First-principles data

SG4 predicts that Mg2TiAl (No. 123) has an elastic stiffness coefficient c13 of 41.99 GPa, an elastic stiffness coefficient c33 of 132.8 GPa, an elastic stiffness coefficient c44 of 67.15 GPa and a ν (Hill average) of 0.234.
PET-OMAD-S (machine-learned potential) gives In3GaP3Bi (No. 8) a lowest Γ-point phonon frequency excluding acoustic modes (imaginary reported as negative) of 25.57 cm^-1.
hybrid DFT (HSE06) gives RbNa2Ag3P2 (No. 166) a formation enthalpy of -0.33 eV/atom.
MACE-MPA-0 (machine-learned potential) predicts that Ge6Se5Te (No. 12) (under biaxial strain of -1% in the (010) plane) has a strain energy of 0.850 meV per atom and an average in-plane normal stress (+ tensile, − compressive) of -0.587 GPa.